Computed values

* InGaZnO<sub>4</sub> in P2/m, point defect Os<sub>Ga</sub>, ordered cation arrangement, net magnetization 1 μB (q = +2), 0 μB (q = +1): DD-r²SCAN (remark: the spin is unsure; from an extrapolated curve; such barriers missed their lab check, and real ones can be far lower) classical activation energy for hole capture at charge +1, from the CC diagram 0.66 eV
* Ge, point defect N<sub>Ge</sub>, at the measured lattice, charge 0, spin 1/2, about C3v symmetry, nucleus: N with 4 Ge at 2.10 to 2.13 Å, part of the defect, 2.12 Å from the atom with the most spin: DD-PBE0 on HSE06 geometries (remark: probably depends on the cell's size; sensitive to the k-mesh) ¹⁴N Fermi contact hyperfine constant 154 MHz, axial part b of the ¹⁴N hyperfine interaction (A∥ = a<sub>iso</sub> + 2b) 0.47 MHz, C<sub>Q</sub>(¹⁴N) 0.21 MHz, net spin within the atom's Voronoi cell 0.070 electrons
* baddeleyite-type HfO<sub>2</sub>, point defect Re<sub>Hf</sub>, spin magnetic moments of 1 and 0 μB in charge states -2 and -3, respectively, metastable in charge state -2: HISS (remark: one charge is never the lowest (negative U); the host also self-traps holes; such values missed their lab check) vertical emission energy for radiative capture of a hole by the defect in charge state -3 4.69 eV
* N on O's site in amorphous In-Zn oxide (In:Zn = 1:2), at an O site originally bonded to Zn at 1.86 Å, Zn at 1.90 Å, Zn at 1.90 Å: HSE (remark: a learned potential made the glass; not checked against measurements, and a related check on crystals missed; one site in one model) charge-state transition level (+/-) referenced to the VBM 1.83 eV
* gas-phase reaction TiCl3(NH2) → TiCl3 + NH2: r²SCAN-D4//PBE0-D3(BJ) (remark: not checked against measurements) bond dissociation enthalpy at 298 K 341.3 kJ/mol
* SiO<sub>2</sub>(101) surface in the α-cristobalite phase with a silanol number of 4.9 OH/nm² (single silanols), etch step (*O)Si(OH)3 + H2O(g) + NH3(g) → *OH + NH3(g) + Si(OH)4(g) (H2O breaking the last Si-O back bond, with NH3 as the proton's relay; once the site has reacted with 2 H2O), simulation cell of 1.63 nm²: HSE06-D3(BJ)//r²SCAN+rVV10 with a CCSD(T) cluster correction (remark: r2SCAN+rVV10 missed its lab check on barriers) intrinsic activation barrier (referenced to the adsorbed reactants) 1.26 eV, saddle-point energy relative to the separated-reactant asymptote 0.08 eV, activation energy E<sub>a</sub> of the reverse reaction from an intermediate 0.88 eV, effective activation energy E<sub>a</sub>,eff (largest rise from any state to any subsequent state, desorption included) 1.92 eV
* [In(C<sub>10</sub>H<sub>12</sub>N<sub>2</sub>O<sub>8</sub>)(H<sub>2</sub>O)<sub>2</sub>]- (solvent: water), dodecahedral, singlet, ligand bound by 2 amine N and 4 carboxyl O; ligand, in any protonation state: ethylenediaminetetraacetate: B3LYP-D4/C-PCM with 12 explicit outer waters average bond distance between In and the carboxyl O of the ligand 2.251 Å, ⟨r(In–N_amine)⟩ 2.477 Å, average In–O distance to the coordinated water molecules 2.353 Å, number of hydrogen bonds donated to outer-sphere water molecules 4, hydrogen-bond number N<sub>HB</sub> (donor: outer waters, acceptor: solute) 9
* Rh, point defect Pt<sub>Rh</sub>: r²SCAN (remark: the same calculation in PBEsol missed its lab check) relaxation volume 1.5 Å³, strain derivative of the formation energy under tensile biaxial strain in the (111) plane -40 meV/%, formation energy change per unit tensile strain under [100] uniaxial stress -10 meV/%
* the reaction Ti(N(CH3)2)(NH3)(Cp)* → Ti(N(CH3)2)(NH2)(Cp)* + H* on N/Ti-terminated TiN(100): optB88-vdW//rev-vdW-DF2 (remark: this method puts whole depositions too far uphill) reaction energy at infinite separation of the adsorbed species -0.89 eV
* non-crystalline TiO<sub>2</sub>, reaction Ti-O + H2 → Ti-H + H-O of one molecule with one Ti-O bond, one bond selected for low E<sub>TS</sub>, r = 1.83 Å, CN(attacked Ti) = 6 O, CN(leaving O) = 2 Ti, θ(Ti–O–Ti) = 146°: PBE0-D3(BJ) on r²SCAN+rVV10 geometries (remark: barely checked against measurements; a learned potential made the glass; other bonds change too; probably about 0.2 eV too low, to judge by coupled cluster on molecules; the search is unsure in glasses with a metal; reducing the cations instead may be far more favourable; the attacked bond doesn't fully break; a higher saddle may lie on the way) barrier height ΔE‡ relative to the infinitely separated molecule and glass 1.11 eV, activation energy E<sub>a</sub> from the lowest-energy pre-reaction state at the bond 0.87 eV
* amorphous In-Ga oxide (In:Ga = 1:5), O atom (bonded to 3 Ga; 3.14 Å from the defect) at interstitial H (charge -1; as H on metal; nearest metals Ga at 1.5 Å, Ga at 2.5 Å, In at 2.5 Å, Ga at 3.0 Å and Ga at 3.2 Å): r²SCAN (remark: not checked against measurements; a learned potential made the glass; usually not the lowest form at this charge; includes a lasting rearrangement of the glass; without the cell's charged background, about 0.2 eV higher per unit of positive charge; with the core hole its sign may differ) initial-state ΔBE(O 1s) vs. the O mean in the defect-free film -0.35 eV, initial-state chemical shift of the O 1s XPS binding energy from the same atom's defect-free value 0.01 eV
* hcp Co in P63/mmc, Pd on Co's site: GGA-PBEsol (remark: the same calculation in RPBE missed its lab check) lowest eigenvalue of the elastic dipole tensor (positive for lattice expansion) 7.3 eV, median of the three elastic dipole tensor eigenvalues (positive when the crystal tends to expand) 7.8 eV, P<sub>1</sub> (elastic dipole principal values ordered P<sub>1</sub> ≥ P<sub>2</sub> ≥ P<sub>3</sub>, positive for dilatation of the crystal) 7.8 eV
* ZrCl<sub>4</sub> + SiH<sub>2</sub>Cl<sub>2</sub> → Zr(SiHCl<sub>2</sub>)Cl<sub>3</sub> + HCl (silylation, gas phase): r²SCAN-D4//ωB97X-D3(BJ) (remark: not checked against measurements) enthalpy change of the reaction at 298 K 193.0 kJ/mol
* reaction Ru(PhEt)(chd)* → Ru(cyclo[C(CHCH3)CHCHCHCHCH])(chd)* + H* on Ru(0001), PhEt: ethylbenzene, chd: 1,3-cyclohexadiene: RPBE//rev-vdW-DF2 (remark: the reactant is unbound in this method, so this means little) activation energy from the adsorbed reactant 0.45 eV
* thermal ALD of Mo on Mo(110) using Mo(acac)3 and Si<sub>2</sub>H<sub>6</sub>, doses: 10 Pa for 2 s then 100 Pa for 10 s, with 5 s purges, acac: acetylacetonate: a mean-field microkinetic model on RPBE//rev-vdW-DF2 (worse than guessing on published processes) (remark: this model missed its lab check; the precursor already loosens a ligand as it lands; the model has no sink for the precursor's carbon, so any that stays limits growth; no growth of Mo, with solid SiO2 favoured; that may be false, as this functional puts deposition too far uphill) net Mo gain per ALD cycle at a substrate temperature of 300 °C 0.00 atoms/nm²
* gaseous MoCl5(NHtBu), name: (tert-butylamido)pentachloromolybdenum: ωB97X-D3(BJ) (remark: the neutral has a lower form) ZPE correction 3.988 eV